Calculations on Ba₃ScMo₂O₉ in Cm, no. 8 with r²SCAN+U yield an elastic modulus c44 of 96.9 GPa, an elastic modulus c55 of 98.4 GPa, an elastic modulus c66 of 93.0 GPa, an elastic modulus c15 of -2.4 GPa, an elastic modulus c25 of 4.1 GPa and an elastic modulus c35 of 5.0 GPa.